Calculated properties

AlCl3 over fluorinated rutile TiO2(110) bearing F at 5.2 nm⁻² in terminal and 5.2 nm⁻² in bridging sites, adsorbed without dissociation, 0.87/nm²
functional: r2SCAN+rVV10
remark: not checked against measurements; the gap nearly closes, so it's sensitive to the cell and method; depends on the slab's thickness; counts from the monomer, though the vapour can be largely dimers; the surface is metastable, as it has a lower form
adsorption energy E_ads (negative = exothermic): -1.13 eV

Ni at the (11-22)[1-100] symmetric tilt grain boundary in hcp Ru, Ru-site substitution, solute areal density 4.23 nm⁻²
functional: r²SCAN
smallest distance between an nickel atom and any ruthenium atom: 2.48 Å
QTAIM (Bader) atomic charge of the Ni solute: 0.01 e
expansion normal to the boundary relative to the clean boundary: -0.07 Å

monoclinic P21/c Hf0.5Zr0.5O2 with 18.8% cation-site Eu doping and 4.69% of O sites vacant for charge compensation, unstressed, disorder represented by a single Hf13Zr13Eu6O61 quasirandom cell
functional: r2SCAN+rVV10
remark: not checked against measurements
shortest pseudocubic lattice parameter: 5.206 Å
pseudocubic lattice parameter bpc, with apc ≤ bpc ≤ cpc: 5.231 Å
longest pseudocubic axis: 5.343 Å

CpH adsorbed on Rh(111)
functional: RPBE//rev-vdW-DF2
remark: the same calculation in rev-vdW-DF2 missed its lab check
E_ads (negative if bound): -0.80 eV
ΔEf [CH4(g)/H2(g) reference]: 5.70 eV

Cu2O(100) with 5.6×10¹⁴ cm⁻² bridging OH (copper native oxide model), reaction [C4H9O3P]H* + Ru(EtCp)2 → [C4H9O3P]Ru(EtCp)* + EtCpH (Ru(EtCp)2 = bis(ethylcyclopentadienyl)ruthenium) at a full inhibitor layer of butylphosphonic acid (bound by BuPO3H2 + OH* → PC4H10O3* + H2O; 5.6 per nm²), at a gas pressure of 10 Pa, in a 1.43 nm² simulation cell
functional: transition-state theory on optB88-vdW//r2SCAN+rVV10
remark: not checked against measurements; a surface atom is drawn up, over an unknown barrier; crowded by its periodic images; from a constrained structure, not a true saddle; with estimated vibrations
Arrhenius activation energy for reaction from the adsorbed state (250 °C): 8.25 eV
log10 of the forward rate constant from the adsorbed state (s⁻¹) at 250 °C: -65.5

H-terminated Si(111) (one H per surface Si atom), etch step (*Si)3Si• + Br2(g) → (*Si)3SiBr + Br(g) (the dangling bond taking Br from Br2), A_cell = 1.15 nm²
functional: HSE06-D3(BJ)//r2SCAN+rVV10
remark: this method missed its lab check on barriers; a lower path may exist; its electronic state is in doubt; no saddle was found; semilocal DFT tends to lower or remove radicals' barriers
max(E_later − E_earlier) over all pairs of states on the reaction pathway, desorption included: 0.44 eV

C in place of one Ru atom 0.2 Å below the Ru/Si-terminated CsCl-type RuSi(110) surface, C relaxes off the site
functional: rev-vdW-DF2
C z-coordinate relative to the top atoms of the clean slab (positive towards vacuum): -0.06 Å
deviation of the carbon atom from the regular lattice position: 2.15 Å
C–Si nearest-neighbour distance: 1.80 Å
C–Ru nearest-neighbour distance: 2.12 Å
C Bader charge: -1.75 e
max. host atom displacement: 0.37 Å

monoclinic HfO2 (space group P21/c), F on O's site next to N on O's site, charge +1, spin 1/2, on the O site with 3 Hf at a mean 2.08 Å and the O site with 3 Hf at a mean 2.08 Å, about C1 symmetry, nucleus: F with 3 Hf at 2.17 to 2.28 Å and 1 O at 2.48 Å, part of the defect, 2.76 Å from the atom with the most spin
functional: r2SCAN on HSE06 geometries
remark: this charge is never the stable one
N↑ − N↓ in the atom's Voronoi cell: 0.007 electrons

gas-phase cleavage of the parent ion SiOCl(OH)⁺ into the fragment ion SiO(OH)⁺ and atomic Cl
functional: ωB97M-V//ωB97X-D3(BJ)
remark: not checked against measurements
dissociation energy (T = 0 K): 3.14 eV

complex of a Zn vacancy and added H near the a-HfO2/a-InGaZn4O7 heterointerface, 2.2 Å into the a-InGaZn4O7 from interface 1
functional: r²SCAN
remark: one site in one model; a metastable level in HSE06; the glass itself may hold the carrier; the passivant doesn't stay bonded at the defect; the defect moves or rebonds away from this site; includes a wider rearrangement of the stack; its depth differs with its charge; the same calculation in HSE06 missed its lab check
(+1/-1) charge transition level above the a-InGaZn4O7 VBM: 0.34 eV

otherwise hydrogen-terminated Si(110) surface, reaction GeH4(g) → GeH3* + H* (dissociative adsorption; GeH3 goes to the Si atom and H to the Ge atom) at two bonded surface atoms (bare Si and bare Ge), in-plane supercell area 1.25 nm²
functional: transition-state theory on HSE06-D3(BJ)//r2SCAN+rVV10 with a CCSD(T) cluster correction
remark: r2SCAN+rVV10 missed its lab check on barriers; a lower path may exist; one fragment hasn't reached its own site
log10 of the rate in s⁻¹ per unoccupied site for gas-phase reactant at 1 Torr crossing the barrier at 400 °C: 0.4
log10 of the rate in s⁻¹ per unoccupied site for gas-phase reactant at 1 Torr crossing the barrier at 600 °C: 1.1
log10 of the rate in s⁻¹ per unoccupied site for gas-phase reactant at 1 Torr crossing the barrier at 800 °C: 1.6
log10 of the rate in s⁻¹ per unoccupied site for gas-phase reactant at 1 Torr crossing the barrier at 1000 °C: 2.0
base-10 logarithm of the rate constant (s⁻¹) at 400 °C, with the adsorbed state as the initial state: 7.7
base-10 logarithm of the rate constant (s⁻¹) at 600 °C, with the adsorbed state as the initial state: 8.8

amorphous In-Ga-O with In:Ga = 3:1, Ga atom (neighbours O at 1.85, 1.86 and 1.92 Å; nearest metal In at 3.16 Å; 1.8 Å from the defect) with the most spin in its sphere at an O vacancy (charge +1; the missing O was bonded to 2 In and 1 Ga; nearest metals Ga at 1.8 Å, In at 2.5 Å, In at 2.6 Å, Ga at 2.9 Å and In at 3.6 Å)
functional: LAK on r2SCAN geometries
remark: a learned potential made the glass; it may ionize in a larger cell; this form is never the stable one in HSE06
atomic s spin population ρs in the PAW sphere: 0.119 electrons
p-orbital spin population in the atom's PAW sphere: 0.106 electrons
net spin of d character in the atom's projector augmented-wave sphere: 0.000 electrons